First-principles data

At the HSE level, interstitial magnesium (Mg$_{i}$) in zinc-blende boron phosphide (F$\bar{4}$3m) (q = +2) (remark: from a small supercell, whose images affect the defect strongly) shows a distance from Mg to B (the 4 nearest B) of 2.07 Å, a stretching force constant between Mg and B (the 4 nearest B) of 9.0 eV/Å², a distance from Mg to P (the 6 nearest P) of 2.38 Å and a stretching force constant between Mg and P (the 6 nearest P) of 7.2 eV/Å².